crystal & space group & case & functional & e²qQ/h of ²⁷Al [MHz] & spin density integrated over the atom's Voronoi cell [electrons] \\
\hline
wurtzite AlN & P63mc & vanadium (V, which isn't a vacancy) on Al's site, charge 0, spin 1, about C3v symmetry, nucleus: Al with 4 N at 1.88 to 1.90 Å, 3.12 Å from the atom with the most spin, mean of 3 alike & r2SCAN on HSE06 geometries & 1.88 & 0.006 \\